{"formula": "ordered Al0.5Ga0.5O", "sg": "No. 44", "xc": "DFT-LDA", "remark": "doubtful: it includes the strain energy of another functional's geometry", "ΔE_mix vs. Immm GaO and Immm AlO [meV/atom]": -51.49}